Calculated properties

formula, case, theory, remark, ε_vert(0→-1) − E_VBM(a-ZrO2) [eV], "E(q = -1, geometry of q = 0) − E(q = -1, relaxed geometry) [eV]", ε_vert(-1→0) − E_VBM(a-ZrO2) [eV], "E(q = 0, geometry of q = -1) − E(q = 0, relaxed geometry) [eV]", mass-weighted distortion ΔQ (0/-1) [amu^½ Å]
extra H atom at an interstitial site near the amorphous ZrO2/amorphous Al2O3 interface, "2.7 Å inside a-Al2O3 from interface 1, coordinated by 1 O (q = +1) or 1 Al (q = -1)", HSE06, one site in one model; a metastable level; this method missed its lab check; includes rebonding, 4.82, 2.44, 0.39, 1.98, 10.0